Formula & Symmetry & Case & Method & Result \\
\hline
ZrAg2MgSe4 & I-4 & +3.6% biaxial strain in the (001) plane & DFT (r2SCAN) & average volume per atom 27.8 Å³/atom \\
MoY2Sr3O9 & P-3m1 & - & r2SCAN-L & calculated smallest valence-to-conduction band gap at the same k-point 2.086 eV \\